{"compound": "Sc5B6", "space_group": "P-6m2", "method": "LDA", "formation energy per atom [eV/atom]": -0.74}
{"compound": "MoCu3Be8", "space_group": "P3m1", "method": "r2SCAN", "formation energy per atom [eV/atom]": -0.05}
{"compound": "GaHfRu2", "space_group": "#225", "method": "r2SCAN", "formation energy per atom [eV/atom]": -0.64}
{"compound": "HgCuLuSe3", "space_group": "#160", "method": "PBE", "formation energy per atom [eV/atom]": -0.81}
{"compound": "Sn2BF7", "space_group": "#15", "method": "r2SCAN", "formation energy per atom [eV/atom]": -2.71}
{"compound": "MgAlCH", "space_group": "#186", "method": "r2SCAN", "formation energy per atom [eV/atom]": -0.15}
{"compound": "Ti8MgCa7O24", "space_group": "#146", "method": "r2SCAN", "formation energy per atom [eV/atom]": -3.40}
{"compound": "YP12I3", "space_group": "P-1", "method": "r²SCAN+rVV10", "formation energy per atom [eV/atom]": -0.38}
{"compound": "gadolinium trihydroxide", "space_group": "#176", "method": "r2SCAN", "formation energy per atom [eV/atom]": -2.06}
{"compound": "chalcopyrite copper aluminium ditelluride", "method": "r²SCAN+rVV10", "formation energy per atom [eV/atom]": -0.40}
{"compound": "Ta2MgTlO6", "space_group": "#146", "method": "r2SCAN", "formation energy per atom [eV/atom]": -2.51}
{"compound": "CoBa2S3", "space_group": "#62", "method": "r2SCAN", "formation energy per atom [eV/atom]": -1.79}
{"compound": "PtPoTe", "space_group": "#164", "method": "r²SCAN+rVV10", "formation energy per atom [eV/atom]": -0.35}
{"compound": "Ba8Br16O3", "space_group": "#6", "method": "r²SCAN+rVV10", "formation energy per atom [eV/atom]": -2.25}
{"compound": "Zn4Au3Rb", "space_group": "#123", "method": "r2SCAN", "formation energy per atom [eV/atom]": -0.19}
{"compound": "MoO3·2H2O", "space_group": "#4", "method": "r²SCAN+rVV10", "formation energy per atom [eV/atom]": -1.47, "expt.": "MoO3(H2O)2 (sidwillite, P21/c): formation enthalpy = -1387 kJ/mol, or -1.438 eV/atom (298 K)"}